Calculated properties

PBEsol gives orthorhombic CsTlTcFCl5 (Imm2) (remark: doubtful: the cell and its end members may not have kept one structure) a ΔH_mix relative to Cs2TcFCl5 (I4mm) and Tl2TcFCl5 (I4mm) of 8.904 meV/atom.